First-principles data

| crystal | space group | system | functional | remark | result |
|---|---|---|---|---|---|
| Pb₂Ge₃C | #8 | at 2 GPa | DFT-PBEsol | - | density of states within about 0.2 eV of the Fermi energy 0.140 states/eV per atom |
| SnAlNaS₄ | #82 | - | HISS | - | calculated Eg^dir 4.573 eV |
| Ru₂Sc₃Al | #123 | in the MgSc₃Ru₂ lattice | DFT-r2SCAN | - | mean nearest-neighbour distance 2.834 Å; Al-site bond length averaged over the 12 nearest neighbours 3.191 Å |
| Ac₂MgO₄ | #139 | - | DFT-r2SCAN | - | a-axis lattice constant 3.954 Å; unit-cell edge length c 13.14 Å; crystallographic density Dx 8.764 g/cc; mean nearest-neighbour distance 2.213 Å |
| InTiHf | #129 | in the HfZrIn lattice | DFT (LDA) | - | density of states within about 0.2 eV of the Fermi energy 1.075 states/eV per atom |
| ordered MgSi₀.₅Ge₀.₅O₃ | #146 | - | DFT (LDA) | doubtful: it includes the strain energy of another functional's geometry | excess enthalpy over a mechanical mixture of R-3 MgGeO₃ and R-3 MgSiO₃ 5.667 meV/atom |
| InSr₂KBr₆ | #146 | - | DFT-HSE06 | - | formation energy from the elements -1.95 eV/atom |
| K₂Cs₂OI₂ | #139 | - | DFT-r2SCAN | - | effective mass of electrons 0.36 m0 |